Calculated properties

Calculations on HfPtS₈Sn₂ [C2/m, #12] with HSE06 yield a ΔH_f of -0.7 eV per atom.